Computed values

With SCAN, we obtain for Al3In5Ga2As10 in Pm (remark: doubtful: it includes the strain energy of another functional's geometry) an energy of mixing from In4GaAs5 and Al4GaAs5 in the R3m structure of 6.406 meV/atom.